Calculated properties

Compound  Space group  System  Functional  Remark  Result
scandium trialuminide  Pm-3m  freestanding 1.02-nm-thick (100)-oriented thin film, thickness 5 atomic layers, two Al-terminated surfaces, plus an ordered top-side H adlayer, areal density 6 at./nm², T = 300 K, I ∥ [011]  DFT (r2SCAN)  not checked against measurements  width-normalized ballistic conductance 7.57 G₀/nm; Sharvin conductance per unit cross section GSh/A 0.574 ×10¹⁵ S/m²; per-area ballistic conductance ratio (G/A)/(G/A)_bulk 1.00; electrical conductivity normalized to the bulk value for the same constant relaxation time 0.811; G_bal/G_bal,clean along the same crystal direction 1.09
rhodium metal  Fm-3m  freestanding 1.14-nm-thick (100)-oriented thin film, 6 atomic planes, ordered array of 6.9 N adatoms per nm² on the upper surface, at 300 K, current flow in the [011] direction  PBEsol on rescaled r²SCAN geometries  not checked against measurements  width-normalized ballistic conductance 21.3 G₀/nm; Sharvin conductance per unit cross section GSh/A 1.46 ×10¹⁵ S/m²; per-area ballistic conductance ratio (G/A)/(G/A)_bulk 0.626; electrical conductivity normalized to the bulk value for the same constant relaxation time 0.384; G_bal/G_bal,clean along the same crystal direction 0.778
molybdenum  Im-3m  freestanding 1.37-nm-thick (111)-oriented thin film, 15-layer slab at 300 K, current in the [1-21] direction  DFT (r2SCAN)  not checked against measurements  ballistic conductance per unit width for a Fermi level shift of -0.2 eV 10.8 G₀/nm; ballistic conductance per unit width for a Fermi level shift of -0.1 eV 8.71 G₀/nm; ballistic conductance per unit width for a Fermi level shift of +0.1 eV 7.54 G₀/nm; ballistic conductance per unit width for a Fermi level shift of +0.2 eV 6.98 G₀/nm
molybdenum phosphide  P-6m2  freestanding 0.65-nm-thick (11-20)-oriented thin film, 4-layer slab at 300 K, current in the [1-100] direction  DFT (r2SCAN)  not checked against measurements  width-normalized ballistic conductance 2.58 G₀/nm; Sharvin conductance per unit cross section GSh/A 0.309 ×10¹⁵ S/m²; per-area ballistic conductance ratio (G/A)/(G/A)_bulk 0.521; electrical conductivity normalized to the bulk value for the same constant relaxation time 0.193